Ti at the (11-22)[1-100] symmetric tilt boundary in hexagonal close-packed Ru, substitutional solute on the Ru site, 1.06 atoms nm⁻² by LAK + Landauer transport (remark: the same calculation in r2SCAN missed its lab check on pure metals' clean boundaries; may not be converged) → impurity-induced excess boundary resistance (resistance × area) 0.071 fΩ m², ASR (area-specific resistance) 0.465 fΩ m², average probability of electron reflection 43.9 %, specific Landauer conductance (per unit area) 0.9451 ×10¹⁵ S/m²
Al at the Σ27 (115)[1-10] symmetric tilt grain boundary in fcc Cu, substituting for Cu, 3.01 solute atoms per nm² by r²SCAN + Landauer transport (remark: this method missed its lab check on pure metals' clean boundaries; may depend on the cell's size; may not be converged; the boundary changed form in its last relaxation) → impurity-induced excess boundary resistance (resistance × area) 0.069 fΩ m², ASR (area-specific resistance) 0.190 fΩ m², average probability of electron reflection 17.7 %, specific Landauer conductance (per unit area) 0.9295 ×10¹⁵ S/m²
grain-boundary F in bcc Mo (Σ5 (001) twist), interstitial occupancy, solute areal density of 1.01×10¹⁴ cm⁻² by LAK + Landauer transport (remark: the same calculation in r2SCAN missed its lab check on pure metals' clean boundaries; may not be converged) → impurity-induced excess boundary resistance (resistance × area) 0.1 fΩ m², ASR (area-specific resistance) 1.29 fΩ m², average probability of electron reflection 60.7 %, specific Landauer conductance (per unit area) 0.4701 ×10¹⁵ S/m²